Simulation summary

1. neutral complex [Sc(C₄H₃O₆)(H₂O)₄] in water, distorted capped trigonal prismatic, singlet, ligand bound by 1 alcohol O and 2 carboxyl O, protonated at alcohol O; ligand, in any protonation state: L-tartrate: ωB97M-V/SMD//B3LYP-D4 with no outer waters WBI for Sc–O (ligand alcohol donor) 0.67, lowest Wiberg bond index (WBI) among the Sc–carboxyl O bonds 0.40, highest Sc–O(carboxyl) Wiberg bond order 0.43, lowest Sc–OH2 Wiberg bond index 0.27, highest Wiberg bond index (WBI) between Sc and a coordinated water molecule 0.30